{"compound": "Y-for-Hf substitution in a freestanding 1T-phase HfS2 monolayer", "method": "r²SCAN+rVV10", "remark": "depends on the cell's size; a lower bound, as the guest's own compounds aren't counted; not checked against measurements", "neutral-state formation energy at Hf-rich chemical potentials, with hexagonal close-packed yttrium as the Y source [eV]": 0.56, "neutral-state formation energy at S-rich chemical potentials, with hexagonal close-packed yttrium as the Y source [eV]": -4.65}
{"compound": "SiF2 adsorbed on bare NiSi(010), in the setting Pnma, whose b is the shortest axis", "system": "coverage 0.89 per nm², reacted: split into SiF (on Ni and Si) and F (on Si), 1 Si-F bond opened", "method": "vdW-DF2", "remark": "not checked against measurements; the thin slab distorts; the surface is metastable, as it has a lower form; other products may be lower", "reactive chemisorption energy, gas-phase reference (negative = exothermic) [eV]": -1.70}